* Ge(100)-(2×1) with one OH and one H on each dimer (OH all on the same side of the row) and adsorbed C2H4, coverage 0.78 per nm², intact: rev-vdW-DF2//r2SCAN+rVV10 (remark: not checked against measurements; at best metastable, as a reacted form is lower in r2SCAN+rVV10) adsorption energy (negative if bound) -0.31 eV
* adsorbed Cl atom on the Si-terminated (111) surface of NiSi2 carrying 15.6 preadsorbed Si per nm², 1.15 nm² cell: r2SCAN+rVV10//rev-vdW-DF2 (remark: the same calculation in rev-vdW-DF2 missed its lab check on clean surfaces) adsorption energy (negative if bound) -3.50 eV, change in adsorption energy from the clean surface (positive if weaker) 0.17 eV
* InMe3 adsorbed on graphite(0001), coverage 0.77 per nm², intact: RPBE-D3//r2SCAN+rVV10 (remark: not checked against measurements) adsorption energy (negative if bound) -0.57 eV
* Mo(CO)6 on clean Ti(0001), coverage 0.84 per nm², intact: r2SCAN+rVV10 (remark: this method missed its lab check; may include a change of the slab's magnetic state; the slab's magnetism is unchecked; the slab's magnetism is probably much exaggerated; at best metastable, as a reacted form is lower in r2SCAN+rVV10) adsorption energy (negative if bound) -11.40 eV
* BH2OC(CF3)(CHC(CF3)(O))(ads) on Rh(100): rev-vdW-DF2 (remark: this method missed its lab check; a lower, chelated state may have been missed; some starts fell apart, so it may be short-lived) adsorption energy (negative if bound) -2.55 eV, formation energy (against BH3(g), H2O(g), CH4(g), HF(g) and H2(g)) 5.63 eV
* HCN adsorbed on Al/Cu-terminated θ-CuAl2(101): RPBE//rev-vdW-DF2 (remark: the same calculation in rev-vdW-DF2 missed its lab check) adsorption energy (negative if bound) -0.63 eV, formation energy (against CH4(g), NH3(g) and H2(g)) 2.57 eV
* HBr on AlN(0001) with F:top-Al = 3:4, coverage 1.00 per nm², intact: HSE06-D3//r2SCAN+rVV10 (remark: not checked against measurements; the slab has an unscreened polarization field; at best metastable, as a reacted form is lower in r2SCAN+rVV10; a bond of the surface opens) adsorption energy (negative if bound) -1.22 eV
* CF2 adsorbate on Si(111) with a complete Si–OH termination layer, coverage 0.87 per nm², intact: rev-vdW-DF2//r2SCAN+rVV10 (remark: not checked against measurements; an idealized termination; at best metastable, as a reacted form is lower in r2SCAN+rVV10) adsorption energy (negative if bound) -0.41 eV
* H2O2 on the clean bixbyite In2O3(111) surface, coverage 0.56 per nm², intact: HSE06-D3//r2SCAN+rVV10 (remark: at best metastable, as a reacted form is lower in r2SCAN+rVV10) adsorption energy (negative if bound) -1.13 eV
* SiMe3(NMe2) adsorbed on hydroxylated monoclinic ZrO2(-111), with 2.3 terminal OH, 2.3 bridging OH and 2.3 H2O per nm², coverage 0.75 per nm², intact: HSE06-D3//r2SCAN+rVV10 (remark: not checked against measurements) adsorption energy (negative if bound) -0.92 eV
* atomic fluorine adsorbed on iridium (111) with oxygen preadsorbed at 5.8 atoms/nm², 1.03 nm² cell: optB88-vdW//rev-vdW-DF2 (remark: the same calculation in rev-vdW-DF2 missed its lab check on clean surfaces) adsorption energy (negative if bound) -3.68 eV, change in adsorption energy from the clean surface (positive if weaker) -0.06 eV
* MoO2Cl2 adsorbed on the Mo(321) surface precovered with 12.6 × 10^14 NH/cm², 1.11 nm² cell: rev-vdW-DF2 (remark: this method missed its lab check on clean surfaces; a bond is so stretched that an adsorbate may be little more than its pieces; it may split as it lands) adsorption energy (negative if bound) -3.47 eV
* CF4 on clean Ni(111), coverage 1.20 per nm², intact: vdW-DF2 (remark: the same calculation in r2SCAN+rVV10 missed its lab check) adsorption energy (negative if bound) -0.17 eV
* ClF3/β-Si3N4(0001) with 6.0 OH and 6.0 NH per nm², coverage 0.67 per nm², intact: ωB97M-V//r2SCAN+rVV10 (remark: not checked against measurements; the surface is metastable, as it has a lower form; at best metastable, as a reacted form is lower in r2SCAN+rVV10) adsorption energy (negative if bound) -0.41 eV
* CH4 adsorbed on GaN(10-10) with one NH2 on each top Ga and one H on each top N, coverage 1.01 per nm², intact: rev-vdW-DF2//r2SCAN+rVV10 (remark: not checked against measurements) adsorption energy (negative if bound) -0.14 eV
* CH2CCH2 adsorbed on Ni-terminated δ-Ni2Si(100) (axes b < a < c) precovered with 8.6 SiCl per nm², 1.05 nm² cell: rev-vdW-DF2 (remark: this method missed its lab check on clean surfaces; the layer has a lower arrangement that the search missed) adsorption energy (negative if bound) -0.23 eV
* N2H4(ad) on a Ru(10-15) slab preloaded with 1.8 acac ligands per nm², 1.69 nm² cell, acac: acetylacetonate: optB88-vdW//rev-vdW-DF2 (remark: the same calculation in rev-vdW-DF2 missed its lab check on clean surfaces) adsorption energy (negative if bound) -2.45 eV
* CH3NH2 adsorbed on Pt(111): r2SCAN+rVV10//rev-vdW-DF2 (remark: the same calculation in rev-vdW-DF2 missed its lab check) adsorption energy (negative if bound) -1.64 eV, formation energy (against CH4(g), NH3(g) and H2(g)) -0.49 eV
* acetylacetone (enol) adsorbed on bare tetragonal SrTiO3(001), SrO-ended, coverage 0.83 per nm², intact: RPBE-D3//r2SCAN+rVV10 (remark: the real surface's reconstruction is left out; at best metastable, as a reacted form is lower in r2SCAN+rVV10; a bond of the surface opens) adsorption energy (negative if bound) -1.59 eV
* SiCl4 adsorbed on Si-terminated Mo3Si(110) precovered with 8.9 C per nm², 1.35 nm² cell: optB88-vdW//rev-vdW-DF2 (remark: the same calculation in rev-vdW-DF2 missed its lab check on clean surfaces; the surface itself rearranges; may include a further rebuilding of the surface) adsorption energy (negative if bound) -0.57 eV, change in adsorption energy from the clean surface (positive if weaker) -0.03 eV
* adsorbed CH3 on CoAl(110) (mixed Al/Co termination, Al(CH3) precoverage 7.7 nm⁻²), 0.91 nm² cell: optB88-vdW//rev-vdW-DF2 (remark: the same calculation in rev-vdW-DF2 missed its lab check on clean surfaces) adsorption energy (negative if bound) -0.62 eV, change in adsorption energy from the clean surface (positive if weaker) 1.56 eV
* SiH2I2 adsorbed on Si-terminated TaSi2(10-12) precovered with 3.9 N(CH3)2 per nm², 1.53 nm² cell: r2SCAN+rVV10//rev-vdW-DF2 (remark: the same calculation in rev-vdW-DF2 missed its lab check on clean surfaces; an adsorbed state may be short-lived; it may split as it lands) adsorption energy (negative if bound) -0.43 eV
* B2H6 on clean Pd(111), coverage 0.95 per nm², intact: rev-vdW-DF2 (remark: the same calculation in r2SCAN+rVV10 missed its lab check; at best metastable, as a reacted form is lower in r2SCAN+rVV10) adsorption energy (negative if bound) -0.70 eV
* TiBr4 adsorbed on Al-terminated γ-TiAl(110) precovered with 6.6 C2H5 per nm², 1.37 nm² cell: r2SCAN+rVV10//rev-vdW-DF2 (remark: the same calculation in rev-vdW-DF2 missed its lab check on clean surfaces; the surface itself rearranges; the energy of spin polarization is rev-vdW-DF2's; the program warned about an electronic state; may include a further rebuilding of the surface; the slab's lower magnetic state isn't used) adsorption energy (negative if bound) -0.63 eV
* octafluorocyclobutane adsorbed on bare TiN(111), ending in Ti, coverage 1.08 per nm², intact: vdW-DF2 (remark: the same calculation in r2SCAN+rVV10 missed its lab check; at best metastable, as a reacted form is lower in r2SCAN+rVV10) adsorption energy (negative if bound) -0.28 eV
* NF3 on non-crystalline HfO2 with 6.7 F per nm², coverage 0.84 per nm², intact: ωB97M-V//r2SCAN+rVV10 (remark: not checked against measurements; one small patch, and a learned potential made the glass; the surface is metastable, as it has a lower form; at best metastable, as a reacted form is lower in r2SCAN+rVV10) adsorption energy (negative if bound) -0.52 eV
* SiH3CH3 on Si-terminated IrSi(011) (cell axes b < a < c) pre-covered with 5.1 F/nm², 1.57 nm² cell: r2SCAN+rVV10//rev-vdW-DF2 (remark: the same calculation in rev-vdW-DF2 missed its lab check on clean surfaces; it may split as it lands) adsorption energy (negative if bound) -0.81 eV
* Al(CH3CH(CH2)CH3)3 adsorbed on Al-terminated RuAl(100) precovered with 11.2 F per nm², 1.61 nm² cell: r2SCAN+rVV10//rev-vdW-DF2 (remark: the same calculation in rev-vdW-DF2 missed its lab check on clean surfaces; the surface itself rearranges; an adsorbed state may be short-lived; only a state on top of the layer, and a chemisorbed one may have been missed; the search may have missed a lower arrangement of the layer) adsorption energy (negative if bound) -1.20 eV
* SiMe3(NMe2) adsorbed on fluorinated MgO(111), with 13.1 bridging F per nm², coverage 1.09 per nm², intact: rev-vdW-DF2//r2SCAN+rVV10 (remark: not checked against measurements) adsorption energy (negative if bound) -0.37 eV
* HCl adsorbed on Co/Si-terminated CoSi(100) precovered with 15.4 H per nm², 1.17 nm² cell: RPBE//rev-vdW-DF2 (remark: the same calculation in rev-vdW-DF2 missed its lab check on clean surfaces) adsorption energy (negative if bound) 0.03 eV
* AlI3 adsorbed on the I-precovered (5.2 nm⁻²), Al/Sc-terminated Al3Sc(111) surface, 1.16 nm² cell: r2SCAN+rVV10//rev-vdW-DF2 (remark: the same calculation in rev-vdW-DF2 missed its lab check on clean surfaces; an adsorbed state may be short-lived) adsorption energy (negative if bound) -0.73 eV, change in adsorption energy from the clean surface (positive if weaker) 1.81 eV
* Ti(N(CH3)2)2Cl2 adsorbed on Al-terminated Al3Ti(110) precovered with 17.1 Al per nm², 1.4 nm² cell: rev-vdW-DF2 (remark: this method missed its lab check on clean surfaces) adsorption energy (negative if bound) -0.82 eV, change in adsorption energy from the clean surface (positive if weaker) 1.36 eV